| Formula | Space group | Case | Functional | Remark | Initial-state Hf 4f binding-energy shift from the perfect crystal (one atom 2.7 Å from the defect's centre) [eV] | Initial-state Hf 4f binding-energy shift from the perfect crystal (one atom 3.0 Å from the defect's centre) [eV] | Initial-state Hf 4f binding-energy shift from the perfect crystal (one atom 3.3 Å from the defect's centre) [eV] |
|---|---|---|---|---|---|---|---|
| monoclinic hafnium dioxide | P2_1/c | C_O–W_Hf complex, defect charge 0, O site with CN = 3, host d(O–Hf) = 2.04–2.14 Å | r2SCAN meta-GGA | such values missed their lab check, which had only other elements; the frozen core may make Hf's shifts 10 to 20% too large | -0.02 | -0.24 | 0.12 |